Simulation summary

According to r2SCAN shifted to the HSE06 gap + SOC, the lanthanum bismuth telluride LaBi3Te6 (space group No. 11) has a refractive index at 589 nm for light polarized at 20° to a of 4.17, an index of refraction along b at a wavelength of 589 nm of 4.30 and a principal refractive index at 589 nm (axis inclined 41° to c) of 4.37. According to r2SCAN shifted to the HSE06 gap, Ba2Ge5Si3O18 (space group No. 174) has a refractive index for 589 nm light polarised normal to the c axis of 1.70 and a refractive index nc at 589 nm of 1.69. At the r2SCAN shifted to the HSE06 gap + SOC level, Bi2BrF5 (space group Immm) shows a refractive index along the a axis at 589 nm of 2.21, an index of refraction along b at a wavelength of 589 nm of 1.94 and a refractive index nc at 589 nm of 2.38. At the r2SCAN shifted to the HSE06 gap level, CaPtB2O6 (space group No. 148) shows a refractive index for 589 nm light polarised normal to the c axis of 2.13 and a refractive index nc at 589 nm of 1.91. At the r2SCAN+U shifted to the HSE06 gap level, the barium chromium niobium oxide BaCr2Nb2O11 (space group No. 5) shows a refractive index at 589 nm for light polarized at 47° to a of 2.43, an index of refraction along b at a wavelength of 589 nm of 2.47 and a principal refractive index at 589 nm (axis inclined 28° to c) of 2.47. According to r2SCAN shifted to the HSE06 gap, LiH2As3O9 (space group No. 14) has a principal refractive index at 589 nm (axis inclined 57° to c) of 1.66, an index of refraction along b at a wavelength of 589 nm of 1.67 and a refractive index at 589 nm for light polarized at 27° to a of 1.68. At the r2SCAN+rVV10 shifted to the HSE06 gap level, C12H8FeMoN2O4 (space group No. 11) shows a refractive index at 589 nm for light polarized almost perpendicular to the bc plane of 1.45, an index of refraction along b at a wavelength of 589 nm of 2.03 and a principal refractive index at 589 nm (axis inclined 8° to c) of 2.27. According to r2SCAN+rVV10 shifted to the HSE06 gap, the cesium antimonide Cs3Sb (space group No. 194) has a refractive index for 589 nm light polarised normal to the c axis of 2.53 and a refractive index nc at 589 nm of 3.08. When Cs3Sb (phase not stated) is measured, the refractive index is 0.378 (at 206 nm) and the refractive index is 3.61 (at 1064 nm). At the r2SCAN+rVV10 shifted to the HSE06 gap level, TlBiCdCl6 (space group P-31c) shows a refractive index for 589 nm light polarised normal to the c axis of 2.02 and a refractive index nc at 589 nm of 2.00. According to r2SCAN shifted to the HSE06 gap, Cs2CrTe3O12 (space group R-3m) has a refractive index for 589 nm light polarised normal to the c axis of 2.01 and a refractive index nc at 589 nm of 2.19. At the r2SCAN shifted to the HSE06 gap + SOC level, AcTeCl (space group P4/nmm) shows a refractive index for 589 nm light polarised normal to the c axis of 2.79 and a refractive index nc at 589 nm of 2.56. According to r2SCAN shifted to the HSE06 gap, InBa3B9O18 (space group No. 176) has a refractive index for 589 nm light polarised normal to the c axis of 1.72 and a refractive index nc at 589 nm of 1.63.